Computed values

Crystal  Symmetry  Case  Theory  Remark  Surface energy [J/m²]
tetragonal GeS2  I-42d  (110) surface, 9.8 Å film  PET-OMAD-S (machine-learned potential)  -  0.57
hexagonal NTa₂(10-10) surface  P-31m  9.1 Å film  PBEsol  -  3.18
CdHgTe₃Zn(010) surface  Cm  4.6 Å film  MACE-MPA-0 (machine-learned potential)  -  0.12
AgO(001) surface  I4₁/a  9.2 Å film  PBEsol  -  0.78
FeSb(10-10) surface  P6₃/mmc  10.3 Å film  PBE  doubtful: it includes the strain energy of another functional's geometry  1.17
ordered W₀.₅Mo₀.₅N(11-20) surface  P6₃/mmc  4.3 Å film  PET-OMat-S (machine-learned potential)  -  2.32
GePbSSe(100) surface  Pmn2₁  6.0 Å film  PET-OMAD-S (machine-learned potential)  doubtful: the cell's symmetry or starting geometry may have kept it from a lower structure  0.51
MoTa(110) surface  Pm-3m  18.1 Å film  PBEsol  -  2.95
As₂BaSrZn(11-20) surface  P3m1  6.6 Å film  LDA  doubtful: it includes the strain energy of another functional's geometry  0.66
MoNbW(010) surface  Fmm2  9.0 Å film  PBEsol  -  3.03
TiAg3  Pm-3m  (111) surface, 7.1 Å film  LDA (VWN)  doubtful: it includes the strain energy of another functional's geometry  1.24
HfTiSi2  Pmc21  (110) surface, 9.0 Å film  r2SCAN+SOC  doubtful: it includes the strain energy of another functional's geometry  2.19
CCdSiTe(11-20) surface  R3m  7.8 Å film  PBEsol  -  0.49
AsGa₃Sb₂(11-20) surface  P3m1  6.4 Å film  PBE  -  0.48
Sn2GeSeTe2  P3m1  (11-20) surface, 4.3 Å film  PET-MAD-S 1.6 (machine-learned potential)  -  0.19
ordered Ge₀.₅Si₀.₅O₂(100) surface  Cmmm  9.2 Å film  PW91  doubtful: it includes the strain energy of another functional's geometry  1.12
Cu3Au-type Au₃Li(111) surface  -  9.2 Å film  revPBE  doubtful: it includes the strain energy of another functional's geometry  0.51
B2 HfRu(110) surface  Pm-3m  6.8 Å film  PBEsol  -  2.61
Cd₂Te₃Zn(100) surface  I-4m2  9.1 Å film  PBE  -  0.21
Ge₂HfSi₂Ti(110) surface  F222  6.4 Å film  r2SCAN  -  1.54
ordered Cd₀.₅Hg₀.₅Te(11-20) surface  P3m1  9.2 Å film  SevenNet-l3i5 (machine-learned potential)  -  0.10
HfN₂V(001) surface  Pmmn  10.2 Å film  PET-OMat-S (machine-learned potential)  -  1.74
TlAlPAs  P3m1  (11-20) surface, 6.2 Å film  PBEsol  -  0.52
CNVW(11-20) surface  R3m  6.1 Å film  PBEsol  doubtful: it includes the strain energy of another functional's geometry  2.46